First-principles data

Q: What does GW (G0W0@r2SCAN) give for SnGeTe2 [No. 8] (start: r²SCAN)?
A: The calculated energy gap is 0.67 eV.

Task: estimate the DFT-r2SCAN result for hexagonal Na3P [P63/mmc].
Answer: magnetic moment 0.00 μ_B/atom

Task: estimate the DFT-r2SCAN result for PbOs2O4N2 [No. 12].
Answer: volume per atom 13.7 A^3/atom

Q: What does DFT-r2SCAN give for baddeleyite-type LuOF?
A: The magnetic moment is 0.00 μ_B/atom.